Computed values

According to r2SCAN+rVV10, a surface O atom (bonded to 2 Hf; level with the adsorbate-free surface's top heavy atom) beside intact adsorbed SiMe3Cl on bare (001) surface of monoclinic HfO2 (adsorption density 0.95 nm⁻²) (remark: the surface is metastable, as it has a lower form; at best metastable, as a reacted form is lower; a bond of the surface opens) has a smallest bonded O–Hf distance of 1.95 angstrom and a longest O–Hf bond length of 2.02 angstrom.